First-principles data

Within DFT-HSE06, an Al–N defect pair (Al_Si–N_Si) in elemental silicon (Si) (charge -1, spin 1/2, about Cs symmetry, nucleus: Si with 4 Si at 2.35 to 2.36 Å, 5.84 Å from the atom with the most spin, mean of 2 alike) (remark: the isotropic part lacks core polarization) is found to have an isotropic ²⁹Si hyperfine coupling a of -19.7 MHz and an axial ²⁹Si hyperfine coupling b (A∥ = a + 2b) of -1.96 MHz.

Within DFT-HSE06, N-site Ge in β-trisilicon tetranitride [P6_3/m] (charge -2, spin 1/2, on the N site with 3 Si at a mean 1.74 Å, about Cs symmetry, nucleus: Si with 3 N at 1.77 to 1.83 Å and 1 Ge at 2.19 Å, with the most spin) (remark: this charge is never the stable one; the isotropic part lacks core polarization) is found to have an isotropic ²⁹Si hyperfine coupling a of -357 MHz and an axial ²⁹Si hyperfine coupling b (A∥ = a + 2b) of -29.3 MHz.

Within PBEsol on HSE06 geometries, a N–vacancy defect pair (N_C–Va_Si) in 3C-carborundum [F-43m] (3C polytype, charge 0, spin 3/2, about C3v symmetry, nucleus: Si with 4 C at 1.84 to 1.90 Å, 1.84 Å from the atom with the most spin, mean of 6 alike) (remark: a state with opposed spins is lower; not HSE06's ground state; the isotropic part lacks core polarization) is found to have an isotropic ²⁹Si hyperfine coupling a of 8.21 MHz and an axial ²⁹Si hyperfine coupling b (A∥ = a + 2b) of 0.09 MHz.

Within DFT-HSE06, a B–Mg defect pair (B_Si–Mg_Si) in low quartz (silicon(IV) oxide) (charge 0, spin 1/2, about C1 symmetry, nucleus: Si with 4 O at 1.56 to 1.64 Å, 4.0 Å from the atom with the most spin) (remark: the isotropic part lacks core polarization) is found to have an isotropic ²⁹Si hyperfine coupling a of -0.17 MHz and an axial ²⁹Si hyperfine coupling b (A∥ = a + 2b) of -0.24 MHz.

Within DFT-HSE06, a vacant Si site in hafnon (hafnium(IV) silicate) (charge +1, spin 3/2, about Cs symmetry, nucleus: Si with 4 O at 1.63 Å, 3.69 Å from the atom with the most spin) (remark: this charge is never the stable one; a lower, rearranged state exists; the state is in doubt; the ground state is unsure; the isotropic part lacks core polarization) is found to have an isotropic ²⁹Si hyperfine coupling a of -7.82 MHz and an axial ²⁹Si hyperfine coupling b (A∥ = a + 2b) of -0.98 MHz.